Calculated properties

At the r²SCAN on HSE06 geometries level, the Be-Be pair (BeB–BeB) in c-BN (charge -1, spin 1/2, about C2v symmetry, nucleus: B with 4 N at 1.53 to 1.57 Å, 2.95 Å from the atom with the most spin, mean of 4 alike) shows an e²qQ/h for ¹¹B of -0.47 MHz and a spin-up minus spin-down electron count in the atom's Voronoi cell of -0.003 electrons.